Computed values

Q: What does ωB97M-V//ωB97X-D3(BJ) give for the reactant complex of the gas-phase oxidative addition Rh(MeCp) + H2O → RhH(MeCp)(OH) (multiplicity = 3) (remark: not checked against measurements)?
A: The ΔH_298 with respect to the isolated reactants is -54.6 kJ/mol.

Task: estimate the PW6B95-D3(BJ)//ωB97X-D3(BJ) result for the reactant complex of the gas-phase protolysis NbI5 + CH3OH → Nb(CH3O)I4 + HI (singlet) (remark: not checked against measurements).
Answer: ΔH_298 with respect to the isolated reactants -66.1 kJ/mol

Task: estimate the ωB97M-V//ωB97X-D3(BJ) result for the prereaction complex in the gas-phase formation of Hf(SiI(OSiH$_3$)$_2$)I3 from HfI$_4$ and SiH$_3$OSiOSiH$_3$ (singlet; second reactant: a molecular model of a twofold Si, which is a silylene; surface modeled: silica) (remark: not checked against measurements).
Answer: ΔH_298 with respect to the isolated reactants -63.5 kJ/mol

Q: What does ωB97M-V//ωB97X-D3(BJ) give for the post-reaction complex of the gas-phase protolysis MoF$_5$ + HCl → MoClF$_4$ + HF (doublet state) (remark: not checked against measurements)?
A: The ΔH_298 with respect to the isolated reactants is -25.1 kJ/mol.

Task: estimate the PBE0-D3(BJ)//ωB97X-D3(BJ) result for the reactant complex of the gas-phase abstraction AlCl3 + CH3 → AlCl2 + CH3Cl (doublet) (remark: not checked against measurements).
Answer: ΔH_298 with respect to the isolated reactants -48.0 kJ/mol

Q: What does r2SCAN-D4//ωB97X-D3(BJ) give for the pre-reactive complex in the gas-phase reaction of MoCl$_5$ with SiF(OSiH$_3$)$_3$ to give MoCl$_4$F and SiCl(OSiH$_3$)$_3$ (doublet; second reactant: a molecular model of a fluoride; surface modeled: silica) (remark: not checked against measurements)?
A: The ΔH_298 with respect to the isolated reactants is -33.6 kJ/mol.

Q: What does ωB97M-V//ωB97X-D3(BJ) give for the initial complex of ReF$_6$ with Al(CH$_3$)$_3$ on the gas-phase ligand-exchange pathway to Re(CH$_3$)F$_5$ + Al(CH$_3$)$_2$F (doublet state) (remark: not checked against measurements; strong spin-orbit coupling is left out)?
A: The ΔH_298 with respect to the isolated reactants is -21.0 kJ/mol.

Q: What does r2SCAN-D4//ωB97X-D3(BJ) give for the reactant-side complex (gas-phase silylation, RhCl(CO)$_2$ + SiH$_4$ → Rh(SiH$_3$)(CO)$_2$ + HCl) (calculated as a singlet) (remark: not checked against measurements)?
A: The ΔH_298 with respect to the isolated reactants is -75.6 kJ/mol.

Q: What does ωB97M-V//ωB97X-D3(BJ) give for the pre-reactive complex in the gas-phase reaction of HfI$_4$ with SiH(OSiH$_3$)$_3$ to give HfHI$_3$ and SiI(OSiH$_3$)$_3$ (singlet; second reactant: a molecular model of a hydride; surface modeled: silica) (remark: not checked against measurements)?
A: The ΔH_298 with respect to the isolated reactants is -42.5 kJ/mol.

Task: estimate the PBE0-D3(BJ)//ωB97X-D3(BJ) result for the pre-reactive complex in the gas-phase reaction of HfI$_4$ with Si(OH)(OSiH$_3$)$_3$ to give Hf(OH)I$_3$ and SiI(OSiH$_3$)$_3$ (singlet; second reactant: a molecular model of a lone silanol; surface modeled: silica) (remark: not checked against measurements).
Answer: ΔH_298 with respect to the isolated reactants -78.7 kJ/mol

Task: estimate the PBE0-D3(BJ)//ωB97X-D3(BJ) result for the reactant complex of the gas-phase abstraction Al(CH3)3 + Cl → Al(CH2)(CH3)2 + HCl (doublet) (remark: not checked against measurements).
Answer: ΔH_298 with respect to the isolated reactants -202.8 kJ/mol

Q: What does PW6B95-D3(BJ)//ωB97X-D3(BJ) give for the reactant complex of the gas-phase reaction Si(CH3)3(NHSi(CH3)3) + Si(O)(OSiH3)3 → Si(CH2)(CH3)2(NHSi(CH3)3) + Si(OH)(OSiH3)3 (doublet; second reactant: a molecular model of a non-bridging oxygen, which is an Si-O radical; surface modeled: silica) (remark: not checked against measurements)?
A: The ΔH_298 with respect to the isolated reactants is -72.6 kJ/mol.